Calculated properties

crystal & space group & system & functional & remark & result \\
\hline
Zn$_5$Se$_2$Te$_3$ & #44 & - & PBEsol & - & enthalpy of formation -0.5 eV per atom \\
HfTi$_4$C$_2$N$_3$ & #160 & neutral hafnium monovacancy, 40-atom supercell, elemental reference states & HSE06 & doubtful: it includes the strain energy of another functional's geometry & defect formation enthalpy ΔH$_f$ 4.6 eV \\
CaZn$_2$GaAl & #119 & (100) facet, film thickness 4.1 Å & r²SCAN & - & work function Φ 3.6 eV \\
Pd2Au8Al & P-1 & neutral Au vacancy (site 4 of 4), 33-atom cell & rev-vdW-DF2 & - & density of electronic states g(E) within roughly 0.4 eV on either side of the Fermi level 0.377 states/eV per atom \\
Mg6YSc3Co4 & Cm & - & r²SCAN & - & density of electronic states g(E) within roughly 0.4 eV on either side of the Fermi level 0.721 states/eV per atom; energy of mixing ΔE$_{mix}$ (reference states: Mg$_3$Y$_2$Co$_2$ and Mg$_3$Sc$_2$Co$_2$, both in space group Cmmm) 11.67 meV/atom \\
MoMnFeAl & #216 & - & PBEsol & - & density of electronic states g(E) within roughly 0.2 eV on either side of the Fermi level 0.456 states/eV per atom; ⟨v$_F$⟩ 2.049 10⁵ m/s; Hill-averaged shear modulus G$_H$ 127.5 GPa; VRH Young's modulus 326.8 GPa; C$_{11}$ 415.9 GPa; C$_{12}$ 166.4 GPa \\
CaSb & #160 & (11$\bar{2}$0) facet, film thickness 9.7 Å & r²SCAN & - & IP 3.9 eV \\
Ga$_7$AlSb$_8$ & #25 & neutral aluminum on the gallium site (site 2 of 5), cell size N$_{atoms}$ = 32 & RS-DDH+SOC & - & theoretical widest DOS gap near the Fermi level E$_F$ 0.406 eV; theoretical energy of the lowest unoccupied state relative to the highest occupied state 0.406 eV \\
iodine & #13 & neutral iodine self-interstitial, cell size N$_{atoms}$ = 32 & r2SCAN+D3(BJ) & - & largest atomic spin magnetic moment 0.099 μ_B \\
Ta$_5$NbC$_3$Se$_6$ & #8 & - & r2SCAN+D3(BJ) & - & density of electronic states g(E) within roughly 0.4 eV on either side of the Fermi level 0.221 states/eV per atom; energy of mixing ΔE$_{mix}$ (reference states: Nb$_2$CSe$_2$ and Ta$_2$CSe$_2$, both in space group R$\bar{3}$m) -2.020 meV/atom \\
W$_7$Cr$_6$ & #166 & (10$\bar{1}$1) facet, film thickness 8.2 Å & HSE06 & - & theoretical E$_{gap}$ 0.0 eV \\
AlSiO$_3$ & #162 & - & r²SCAN & - & conduction-band effective mass 1.13 mₑ \\